OsAl (space group Pm-3m), vacancy-mediated migration of Ta, substitutional on the Al site, paired with V_Al / r²SCAN (remark: this method missed its lab check) / activation energy of diffusion at a fixed vacancy concentration 5.24 eV
AlN, Ti_Al–Mg_Al, charge 0, atom: Mg with 4 N at 2.01 to 2.07 Å, part of the defect / r²SCAN / Bader charge of Mg (ground state) 1.61 e
the reaction ScCp3(g) + SiH3N(CH3)2(g) → ScSi(s) + 3 CpH(g) + CH3NCH2(g) + 1/2 H2(g) / CCSD(T) with measured sublimation enthalpies and rev-vdW-DF2's formation energy of the solid / reaction enthalpy at 298 K 3.01 eV
an O vacancy with added 2 H near the interface of monoclinic HfO2(001) on amorphous SiO2, 0.2 Å into the monoclinic HfO2 from interface 1 / HSE (remark: one site in one model; the defect moves or rebonds away from this site; a nearby site is lower; a lower state of another sort isn't counted; includes a wider rearrangement of the stack; not checked against measurements) / binding energy (positive if bound) relative to 2 free H atoms (charge +2 before and after) 3.44 eV